Simulation summary

An O atom (bonded to 2 In, 1 Ga and 1 Zn; 3.27 Å from the defect) at an O vacancy (charge +2; the missing O was bonded to 1 In, 1 Ga and 1 Zn; nearest metals Zn at 1.7 Å, In at 2.3 Å, Ga at 2.3 Å, Ga at 3.3 Å and Zn at 3.5 Å) in a-InGaZnO₄ at a low density of 4.75 g/cm³ was studied in r2SCAN (remark: not checked against measurements; a learned potential made the glass; without the cell's charged background, about 0.2 eV higher per unit of positive charge; with the core hole its sign may differ), where its initial-state O 1s binding-energy shift (relative to its element's mean in the defect-free film) equals 1.17 eV and its initial-state O 1s binding-energy shift (relative to the same atom without the defect) equals 0.23 eV.